First-principles data

According to ωB97M-V//ωB97X-D3(BJ), gaseous GeH3(OSiMe3) (name: (trimethylsiloxy)germane) has a C 2p share of the orbital emptied by vertical ionization of 42 %, a O 2p share of the orbital emptied by vertical ionization of 36 %, a H 1s share of the orbital emptied by vertical ionization of 10 %, a Si 3p share of the orbital emptied by vertical ionization of 4 % and a root-mean-square radius of the orbital emptied by vertical ionization of 2.0 Å.
According to ωB97M-V//ωB97X-D3(BJ), gaseous ZnMe(CH2Ph) (name: (benzyl)(methyl)zinc) has a C 2p share of the orbital emptied by vertical ionization of 92 % and a root-mean-square radius of the orbital emptied by vertical ionization of 2.4 Å.
According to ωB97M-V//ωB97X-D3(BJ), gaseous SiEt4 (name: tetraethylsilane) has a C 2p share of the orbital emptied by vertical ionization of 65 %, a Si 3p share of the orbital emptied by vertical ionization of 16 %, a H 1s share of the orbital emptied by vertical ionization of 14 % and a root-mean-square radius of the orbital emptied by vertical ionization of 2.3 Å.
According to ωB97M-V//ωB97X-D3(BJ), gaseous Ge(vinyl)4 (name: tetravinylgermane) has a C 2p share of the orbital emptied by vertical ionization of 83 %, a H 1s share of the orbital emptied by vertical ionization of 7 %, a Ge 4p share of the orbital emptied by vertical ionization of 6 % and a root-mean-square radius of the orbital emptied by vertical ionization of 2.5 Å.
At the ωB97M-V//ωB97X-D3(BJ) level, gaseous MgH(iPr) (name: hydrido(isopropyl)magnesium) shows a C 2p share of the orbital emptied by vertical ionization of 61 %, a H 1s share of the orbital emptied by vertical ionization of 29 %, a share of the orbital emptied by vertical ionization that lies outside the free atoms' occupied shells of 4 % and a root-mean-square radius of the orbital emptied by vertical ionization of 1.9 Å.
At the ωB97M-V//ωB97X-D3(BJ) level, gaseous GaMe2(dmp) (name: (3-dimethylaminopropyl)dimethylgallium) shows a C 2p share of the orbital emptied by vertical ionization of 72 %, a Ga 4p share of the orbital emptied by vertical ionization of 11 %, a H 1s share of the orbital emptied by vertical ionization of 9 %, a C 2s share of the orbital emptied by vertical ionization of 5 % and a root-mean-square radius of the orbital emptied by vertical ionization of 2.0 Å.
According to ωB97M-V//ωB97X-D3(BJ), gaseous GaCpMe2 (name: (cyclopentadienyl)dimethylgallium) has a C 2p share of the orbital emptied by vertical ionization of 93 % and a root-mean-square radius of the orbital emptied by vertical ionization of 2.0 Å.
According to ωB97M-V//ωB97X-D3(BJ), gaseous HfCp2F2 (name: bis(cyclopentadienyl)difluorohafnium) has a C 2p share of the orbital emptied by vertical ionization of 85 %, a Hf 5d share of the orbital emptied by vertical ionization of 7 %, a F 2p share of the orbital emptied by vertical ionization of 6 % and a root-mean-square radius of the orbital emptied by vertical ionization of 2.5 Å.
According to ωB97M-V//ωB97X-D3(BJ), gaseous toluene has a C 2p share of the orbital emptied by vertical ionization of 94 %, a H 1s share of the orbital emptied by vertical ionization of 4 % and a root-mean-square radius of the orbital emptied by vertical ionization of 1.9 Å.
According to ωB97M-V//ωB97X-D3(BJ), gaseous ZrEt4 (name: tetraethylzirconium) has a C 2p share of the orbital emptied by vertical ionization of 63 %, a Zr 4d share of the orbital emptied by vertical ionization of 19 %, a H 1s share of the orbital emptied by vertical ionization of 10 % and a root-mean-square radius of the orbital emptied by vertical ionization of 1.6 Å.
At the ωB97M-V//ωB97X-D3(BJ) level, gaseous Cu(allyl)2 (name: bis(allyl)copper) (remark: spin-contaminated) shows a C 2p share of the orbital emptied by vertical ionization of 84 %, a Cu 3d share of the orbital emptied by vertical ionization of 12 % and a root-mean-square radius of the orbital emptied by vertical ionization of 2.1 Å.
At the ωB97M-V//ωB97X-D3(BJ) level, gaseous Rh(MeCp)(C4H6) (name: (butadiene)(methylcyclopentadienyl)rhodium) shows a C 2p share of the orbital emptied by vertical ionization of 60 %, a Rh 4d share of the orbital emptied by vertical ionization of 34 % and a root-mean-square radius of the orbital emptied by vertical ionization of 2.0 Å.
According to ωB97M-V//ωB97X-D3(BJ), gaseous i-C3F7 (name: heptafluoroisopropyl radical) has a C 2p share of the orbital emptied by vertical ionization of 66 %, a F 2p share of the orbital emptied by vertical ionization of 26 %, a share of the orbital emptied by vertical ionization that lies outside the free atoms' occupied shells of 5 % and a root-mean-square radius of the orbital emptied by vertical ionization of 1.3 Å.
According to ωB97M-V//ωB97X-D3(BJ), gaseous P(vinyl) (name: vinylphosphorus) has a C 2p share of the orbital emptied by vertical ionization of 44 %, a P 3p share of the orbital emptied by vertical ionization of 40 %, a H 1s share of the orbital emptied by vertical ionization of 14 % and a root-mean-square radius of the orbital emptied by vertical ionization of 1.6 Å.
According to ωB97M-V//ωB97X-D3(BJ), gaseous Ag(allyl) (name: (allyl)silver) has a C 2p share of the orbital emptied by vertical ionization of 72 %, a Ag 5s share of the orbital emptied by vertical ionization of 20 % and a root-mean-square radius of the orbital emptied by vertical ionization of 2.1 Å.
At the ωB97M-V//ωB97X-D3(BJ) level, gaseous AsPhCl2 (name: dichloro(phenyl)arsine) shows a C 2p share of the orbital emptied by vertical ionization of 93 %, a Cl 3p share of the orbital emptied by vertical ionization of 5 % and a root-mean-square radius of the orbital emptied by vertical ionization of 1.9 Å.
At the ωB97M-V//ωB97X-D3(BJ) level, gaseous AlH2(vinyl) (name: dihydrido(vinyl)aluminium) shows a C 2p share of the orbital emptied by vertical ionization of 82 %, a H 1s share of the orbital emptied by vertical ionization of 8 %, a Al 3p share of the orbital emptied by vertical ionization of 5 % and a root-mean-square radius of the orbital emptied by vertical ionization of 1.5 Å.
At the ωB97M-V//ωB97X-D3(BJ) level, gaseous Rh(MeCp)(cod) (name: (1,5-cyclooctadiene)(methylcyclopentadienyl)rhodium) shows a C 2p share of the orbital emptied by vertical ionization of 69 %, a Rh 4d share of the orbital emptied by vertical ionization of 24 %, a H 1s share of the orbital emptied by vertical ionization of 4 % and a root-mean-square radius of the orbital emptied by vertical ionization of 2.2 Å.
At the ωB97M-V//ωB97X-D3(BJ) level, gaseous CuCp(PMe3) (name: (cyclopentadienyl)(trimethylphosphine)copper) shows a C 2p share of the orbital emptied by vertical ionization of 76 %, a Cu 3d share of the orbital emptied by vertical ionization of 20 % and a root-mean-square radius of the orbital emptied by vertical ionization of 1.9 Å.
According to ωB97M-V//ωB97X-D3(BJ), gaseous ZnEt(SiMe3) (name: ethyl(trimethylsilyl)zinc) has a C 2p share of the orbital emptied by vertical ionization of 42 %, a Si 3p share of the orbital emptied by vertical ionization of 31 %, a H 1s share of the orbital emptied by vertical ionization of 10 %, a Si 3s share of the orbital emptied by vertical ionization of 5 %, a C 2s share of the orbital emptied by vertical ionization of 4 % and a share of the orbital emptied by vertical ionization that lies outside the free atoms' occupied shells of 7 %.
At the ωB97M-V//ωB97X-D3(BJ) level, gaseous GaMe2(CH2SiMe3) (name: dimethyl(trimethylsilylmethyl)gallium) shows a C 2p share of the orbital emptied by vertical ionization of 78 %, a Ga 4p share of the orbital emptied by vertical ionization of 8 %, a H 1s share of the orbital emptied by vertical ionization of 5 % and a root-mean-square radius of the orbital emptied by vertical ionization of 2.2 Å.
At the ωB97M-V//ωB97X-D3(BJ) level, gaseous Y(vinyl)Cl2 (name: dichloro(vinyl)yttrium) shows a C 2p share of the orbital emptied by vertical ionization of 62 %, a H 1s share of the orbital emptied by vertical ionization of 10 %, a Y 4d share of the orbital emptied by vertical ionization of 9 %, a C 2s share of the orbital emptied by vertical ionization of 8 %, a Cl 3p share of the orbital emptied by vertical ionization of 5 % and a share of the orbital emptied by vertical ionization that lies outside the free atoms' occupied shells of 5 %.
At the ωB97M-V//ωB97X-D3(BJ) level, gaseous Zn(acac)2 (name: bis(acetylacetonato)zinc) shows a C 2p share of the orbital emptied by vertical ionization of 59 %, a O 2p share of the orbital emptied by vertical ionization of 36 % and a root-mean-square radius of the orbital emptied by vertical ionization of 1.8 Å.
At the ωB97M-V//ωB97X-D3(BJ) level, gaseous BMe2(OEt) (name: ethoxydimethylborane) shows a C 2p share of the orbital emptied by vertical ionization of 49 %, a O 2p share of the orbital emptied by vertical ionization of 27 %, a B 2p share of the orbital emptied by vertical ionization of 9 %, a H 1s share of the orbital emptied by vertical ionization of 8 % and a root-mean-square radius of the orbital emptied by vertical ionization of 1.8 Å.